Calculated properties

formula; symmetry; method; result
orthorhombic Zn₅Au₃Mg₂; #36; r2SCAN; "Zn–Zn nearest-neighbor distance 2.51 Å; NN Au–Zn separation 2.54 Å; NN Mg–Zn separation 2.78 Å; NN Mg–Au separation 2.79 Å"
La5InSn3; P63/mcm; r2SCAN; "NN La–In separation 3.28 Å; NN La–Sn separation 3.31 Å; La–La nearest-neighbor distance 3.45 Å"
La2MoC2; P42/mnm; r2SCAN; "NN Mo–C separation 2.07 Å; NN La–C separation 2.54 Å"
rhombohedral Li₂TeI₆; #148; r2SCAN+rVV10; "NN Te–I separation 2.96 Å; NN Li–I separation 2.97 Å"
monoclinic VU₂K₃Te₆; #12; r2SCAN+rVV10; "NN V–Te separation 2.94 Å; NN U–Te separation 3.10 Å; NN K–Te separation 3.44 Å"
tetragonal Ni₄Y₈Ba₅O₂₁; #87; r2SCAN+U; "NN Ni–O separation 2.00 Å; NN Y–O separation 2.27 Å; NN Ba–O separation 2.69 Å"
tetragonal AgRb₄F₅; #79; r2SCAN; "NN Ag–F separation 2.47 Å; NN Rb–F separation 2.69 Å"
trigonal MoWTeSe₃; #156; r2SCAN+rVV10; "NN Mo–Se separation 2.54 Å; NN W–Se separation 2.54 Å; NN W–Te separation 2.70 Å"